Calculated properties

compound	system	method	remark	result
GaN(10-10) slab with a single H adsorbed on every top-layer N and a single NH2 on every top-layer Ga	band of the wag of NH2 bonded to Ga and Hf (one mode per cell) at the reacting site after the step N-H* + HfCl4 → N-HfCl3* + HCl, simulation cell of 1.0 nm²	rev-vdW-DF2	the product may have lower forms	harmonic frequency ω 894 cm-1
amorphous gallium zinc oxide with an atomic Ga:Zn ratio of 1:1	Ga atom (bonded to 4 O; 3.96 Å from the defect) at interstitial H (charge -1; as H on metal; nearest metals Zn at 1.6 Å, Zn at 2.2 Å, Zn at 2.4 Å, Zn at 2.8 Å and Ga at 2.8 Å)	r2SCAN	not checked against measurements; a learned potential made the glass; usually not the lowest form at this charge; includes a lasting rearrangement of the glass; without the cell's charged background, about 0.2 eV higher per unit of positive charge; with the core hole its sign may differ	initial-state contribution to the Ga 1s binding energy shift from the average over Ga atoms in the defect-free film 0.18 eV; Ga 1s binding energy shift without final-state effects, relative to the same atom in the absence of the defect 0.16 eV
cleavage of SiH2I2* into SiH2I* + I* on a tetragonal MoSi2(112) slab terminated by Si and pre-covered by 4.0 PF3 per nm²	A = 1.24 nm²	rev-vdW-DF2	this method missed its lab check on clean surfaces' barriers; the surface itself rearranges; the layer rearranges into a lower form than its reference; an adsorbed state may be short-lived; the layer has a lower arrangement that the search missed; counts from the reactant's rearranged layer; the top may be too high, as its layer is in a higher form than the reactant's; the search may have missed a lower arrangement of the layer; only an estimate, as no saddle converged	activation energy (Ea) relative to the adsorbed reactant state 0.41 eV
the reaction 73/5 CuAl(s) + Cu(P(CH3)3)(acac)(g) → 26/15 Cu9Al4(s) + 2/3 Al2O3(s) + 4/3 Al4C3(s) + AlP(s) + 4 CH4(g)	acac: acetylacetonate	optB88-vdW//rev-vdW-DF2	this method missed its lab check, putting depositions too far uphill	reaction energy (electronic) -11.42 eV; ΔrG at 200 °C, pi = 1 bar for every gas -12.92 eV; ΔrG at 300 °C, pi = 1 bar for every gas -13.16 eV; ΔrG at 400 °C, pi = 1 bar for every gas -13.41 eV
AbA–BcB–AbA–CaC–BcB–CaC-stacked 6-layer WSe2 slab	registry given bottom first, anions in caps	rev-vdW-DF2	not checked against measurements	E_VBM − E_vac (top side) -5.022 eV; vacuum-aligned CBM (top-side vacuum reference) -4.029 eV
threefold-coordinated Si atom with one dangling bond and three Si neighbours, near the interface between HfO2 and Si(001)	0.6 Å into the Si from interface 1, the upper (001) face of Si against HfO2, total charge -1, reaction: Si-H + H in a bond of the channel → bare Si + H2	HSE06	one path at one site in one model; this method missed its lab check	energy of the initial state relative to the neutral dangling bond alone, H2 in the gas and an electron at the conduction edge of Si 0.12 eV; energy of the transition state relative to the neutral dangling bond alone, H2 in the gas and an electron at the conduction edge of Si 0.99 eV
bare Al(100) following nitrogen adsorption, 3.1 × 10¹⁴ cm⁻² N added	reaction N(g) → N(surface), cell area 1.27 nm²	rev-vdW-DF2//r2SCAN+rVV10	r2SCAN+rVV10 missed its lab check; a rebuilt layer, which a real surface needn't reach	average ΔE of reaction over the coverage range from zero to the present coverage -6.80 eV
near-surface diffusion of B away from the bulk in Co/Si-terminated CoSi2(110)	initial state: most stable subsurface site down to 2.15 Å, final state: most stable surface site, 1.2 B atoms nm⁻²	rev-vdW-DF2	not checked against measurements; a host atom moved far off its site	overall ΔE‡ (no ZPE correction) 0.39 eV; barrier zero-point correction ΔZPE -0.01 eV; prefactor of the rate constant at 300 °C 6.4e+12 s⁻¹
F at the Σ3 (111)[1-10] symmetric tilt grain boundary in bcc W	interstitial, 2.87 solute atoms per nm²	PBEsol + Landauer transport	the same calculation in r2SCAN missed its lab check on pure metals' clean boundaries; the solute changed the boundary's structure; the functionals differ widely on the added resistance; may not be converged	impurity-induced excess boundary resistance (resistance × area) -0.11 fΩ m²; resistance–area product (RA) 1.30 fΩ m²; mean electron reflection probability 54.7 %; Landauer conductance per unit area 0.4212 ×10¹⁵ S/m²
adsorbed CH3CH2OH → adsorbed CH3CHOH + adsorbed H on Ru(0001) bearing 1.9 adsorbed chd per nm²	1.59 nm² cell, chd: 1,3-cyclohexadiene	optB88-vdW//rev-vdW-DF2	the same calculation in rev-vdW-DF2 missed its lab check on clean surfaces' barriers; the clean surface's cell may differ in width	TS energy shift, covered minus clean surface, gas-referenced 0.14 eV
near-interface O dangling bond (one Ge back-bond) in the GeO2/Ge(111) system	5.3 Å into the amorphous GeO2 from interface 2, EF at the VBM of Ge, vs. H2 molecules	HISS	one site in one model; not checked against measurements	defect formation energy at charge 0, measured from the H-passivated configuration of the site 3.19 eV; defect formation energy at charge -1, measured from the H-passivated configuration of the site 2.94 eV
In2O3 (amorphous)	In atom (bonded to 6 O; 3.92 Å from the defect) at interstitial H (charge -1; as a hydroxyl; nearest metals In at 2.6 Å, In at 2.7 Å, In at 2.7 Å, In at 2.7 Å and In at 2.9 Å)	LAK on r2SCAN geometries	such values missed their lab check, which had only other elements; a learned potential made the glass; it may ionize in a larger cell; metals trap two of the electrons, and in HSE06 such forms are almost never as stable as charge +1; the sign means little, as η is near 1	¹¹⁵In quadrupolar coupling constant C_Q 154 MHz
F_O defect in a-In-Ga-Zn-O with a cation ratio of In:Ga:Zn = 5:1:6	4-fold O site, pre-defect Zn–O distances 1.91/1.93/1.94/1.98 Å	DD-PBE0	a learned potential made the glass; not checked against measurements; one site in one model	Fermi level, counted upwards from the conduction band minimum, at which the ion takes two electrons and parts into a neutral O vacancy and a distant ion (charge +1) 0.16 eV
β-Si3N4	Si-site Ir, charge -2, spin 1/2, about C1 symmetry, nucleus: N with 2 Si at 1.64 Å and 1 Ir at 2.14 Å, 2.14 Å from the atom with the most spin	PBEsol on HSE06 geometries	the ground state is unsure	isotropic hyperfine parameter A_iso of ¹⁴N 29.4 MHz; ¹⁴N anisotropic hyperfine constant b (A∥ = a + 2b) 5.64 MHz; ¹⁴N quadrupole coupling constant e²qQ/h -1.52 MHz; spin-up minus spin-down electron count in the atom's Voronoi cell 0.120 electrons
GaAs(110) + 13.3 O/nm² (adsorbed on the bare surface)	reaction O(g) → O(surface), cell area 1.35 nm²	r2SCAN+rVV10	this method missed its lab check on metals; a rebuilt layer, which a real surface needn't reach	average ΔE of reaction over the coverage range from zero to the present coverage -5.39 eV
wurtzite BeO	Be vacancy, spin state with total moment 2 μB for defect charge 0 and 1 μB for defect charge -1	DD-r2SCAN	such values missed their lab check	photon energy of vertical emission on electron capture at charge 0, if radiative 7.26 eV; vertical defect-to-conduction-band transition energy, initial charge -1 10.12 eV; vertical transition energy for radiative hole capture, initial charge state -1 1.59 eV; E_abs for hole photoemission to the valence band from q = 0 (vertical) 4.45 eV